{"formula": "BaSrAl4Se4Te4", "sg": "C222, no. 21", "xc": "DFT (r2SCAN)", "energy of formation [eV per atom]": -1.25}
{"formula": "CrAl4", "sg": "I4/m", "xc": "DFT (LDA)", "net moment [μB per atom]": 0.06}
{"formula": "Ti3Pd2PtIn3", "sg": "P-62m, no. 189", "case": "+2.4% axial strain in the [0001] direction", "xc": "DFT-PBEsol", "density of states within about 0.2 eV of the Fermi level [states/eV per atom]": 0.651, "largest spin moment on one atom [μB]": 0.312, "uniaxial stress, positive in tension [GPa]": 1.260}
{"formula": "Ni2AgCuAl6", "sg": "P3m1, no. 156", "xc": "DFT-PBEsol", "energy of formation [eV per atom]": -0.36}